DFT results

InGaZnO$_{4}$ in a low-density amorphous state at 5.24 g/cm³, O atom (bonded to 2 In and 1 Ga; 2.89 Å from the defect) at an O vacancy (charge +2; the missing O was bonded to 1 In and 2 Ga; nearest metals Ga at 2.0 Å, In at 2.6 Å, Zn at 2.8 Å, Ga at 2.8 Å and Ga at 3.2 Å) by DFT-r2SCAN (remark: not checked against measurements; a learned potential made the glass; includes a lasting rearrangement of the glass; without the cell's charged background, about 0.2 eV higher per unit of positive charge; with the core hole its sign may differ) -> initial-state O 1s binding-energy shift (relative to its element's mean in the defect-free film) -0.32 eV, initial-state O 1s binding-energy shift (relative to the same atom without the defect) -0.19 eV